First-principles data

hexagonal SSc2Se in P6_3/mmc, #194 was studied in r2SCAN, where its V/N equals 18.9 Å³ per atom.

monoclinic CuMgO2 in P2_1/m, #11 was studied in r2SCAN, where its V/N equals 9.9 Å³ per atom.

cubic IrMgNbZn in F-43m, #216 was studied in r2SCAN, where its V/N equals 15.3 Å³ per atom.

monoclinic AgBiSnTe3 in P2_1/m, #11 was studied in r2SCAN+rVV10, where its V/N equals 30.8 Å³ per atom.

Within r2SCAN, monoclinic AuGaH6Rb2 in Cm, #8 is found to have a V/N of 18.2 Å³ per atom.

Within r2SCAN, tetragonal CaNbRh2 in P4/mmm, #123 is found to have a V/N of 18.4 Å³ per atom.

Within r2SCAN, monoclinic CuMg8Rh2 in C2/m, #12 is found to have a V/N of 17.8 Å³ per atom.

Within r2SCAN+rVV10, monoclinic Au2Cl3Cs6I in C2/m, #12 is found to have a V/N of 45.2 Å³ per atom.

triclinic C3H5F5N2Ti in P-1, #2 was studied in r2SCAN+rVV10, where its V/N equals 10.2 Å³ per atom.

Within r2SCAN, SrMg4In4 in P42/nmc is found to have a V/N of 26.6 Å³ per atom.

Within r2SCAN, VMoRh in P4/nmm is found to have a V/N of 14.3 Å³ per atom.

monoclinic Fr2Np2O7 in C2/m, #12 was studied in r2SCAN+U, where its V/N equals 20.1 Å³ per atom.

Within r2SCAN+U, orthorhombic FeLiO9P3 in P2_12_12_1, #19 is found to have a V/N of 11.3 Å³ per atom.

monoclinic EuFe4Cm3O12 in Pm, #6 was studied in r2SCAN+U, where its V/N equals 11.8 Å³ per atom.

Within r2SCAN, hexagonal Cr2Si3Ti3 in P6_3/mcm, #193 is found to have a V/N of 13.7 Å³ per atom.

monoclinic C6F12Te2 in P2_1/c, #14 was studied in r2SCAN+rVV10, where its V/N equals 13.7 Å³ per atom.

Within r2SCAN+rVV10, trigonal Sb2Se6Sn3 in P-3, #147 is found to have a V/N of 29.2 Å³ per atom.

tetragonal Pt4RuSc5 in P4/mmm, #123 was studied in r2SCAN, where its V/N equals 17.4 Å³ per atom.

Fe14CoRu in Cmmm was studied in r2SCAN, where its V/N equals 11.9 Å³ per atom.

triclinic Br4GdNa in P-1, #2 was studied in r2SCAN+rVV10, where its V/N equals 29.2 Å³ per atom.

tetragonal Ag4O5Te in I4/m, #87 was studied in r2SCAN, where its V/N equals 13.8 Å³ per atom.

triclinic AlCoF6 in P-1, #2 was studied in r2SCAN+U, where its V/N equals 11.2 Å³ per atom.

monoclinic Cs2Se5Sn2 in C2/c, #15 was studied in r2SCAN+rVV10, where its V/N equals 33.2 Å³ per atom.

Within r2SCAN+rVV10, monoclinic La6S3Se2Si in C2/m, #12 is found to have a V/N of 27.1 Å³ per atom.